Computed values

[r2SCAN+rVV10] bare Mo(110), reaction Mo(CO)6 → Mo(CO)5* + CO*, 1.12 nm² cell (remark: not checked against measurements): reaction energy (from the separated reactants to the adsorbed products, with the surface annealed) = -5.92 eV
[optB88-vdW//r2SCAN+rVV10] amorphous SiO2 with 4.1 OH per nm², reaction O-[C3H9Si]* + Ru(EtCp)(dmpd) → O-Ru(EtCp)* + [C3H9Si]dmpd (Ru(EtCp)(dmpd) = (2,4-dimethylpentadienyl)(ethylcyclopentadienyl)ruthenium) at a full inhibitor layer of (dimethylamino)trimethylsilane (bound by SiMe3(NMe2) + H* → SiC3H9* + C2H7N; 2.8 per nm²), less one molecule per cell,, 1.45 nm² cell (remark: not checked against measurements; one patch of a glass that a learned potential made; the separated products may be too high; the slab has a lower form): reaction energy (from the separated reactants to the separated products) = 2.85 eV
[ωB97M-V//r2SCAN+rVV10] otherwise H-covered Si (001)-2×1 surface with −3.0% in-plane lattice strain, reaction Cl* + H* → HCl(g) (recombinative desorption) at the two atoms of one dimer (Si-Cl and Si-H), 2.22 nm² surface cell (remark: not checked against measurements): reaction energy (to the separated products) = 3.14 eV, reaction energy (to the adsorbed products, before desorption) = 2.79 eV, desorption energy of the gaseous product = 0.35 eV
[rev-vdW-DF2] *CH₃C(CH₂)OH → *CH₃C(CH)OH + *H over Rh(211) (remark: not checked against measurements): reaction energy (each species adsorbed separately) = -0.04 eV
[r2SCAN+rVV10//rev-vdW-DF2] CH₃C(C)CC(CH)CH₃(ads) → CH₃C(C)CCCH₃(ads) + CH(ads) on Ru(101̄1) (remark: not checked against measurements): reaction energy (each species adsorbed separately) = -0.85 eV
[optB88-vdW//rev-vdW-DF2] IrCl(CO)₃(ads) → IrCl(CO)₂(ads) + CO(ads) on Ir(111) (remark: this method puts whole depositions too far uphill): reaction energy (each species adsorbed separately) = -0.61 eV
[optB88-vdW//r2SCAN+rVV10] bare Cu(111) surface, reaction HfCl4 → HfCl3* + Cl* at a full inhibitor layer of 2,2,6,6-tetramethyl-3,5-heptanedione (enol) (bound by Hthd → C11H19O2* + ½ H2; 1.3 per nm²), 1.48 nm² supercell (remark: not checked against measurements; the inhibitors move aside, over an unknown barrier): reaction energy (from the separated reactants to the adsorbed products) = -2.75 eV
[rev-vdW-DF2] the reaction W(N(CH3)2)2* → W(N(CH3)2)* + N(CH3)2* on W(110) (remark: this method puts whole depositions too far uphill): reaction energy (each species adsorbed separately) = 0.87 eV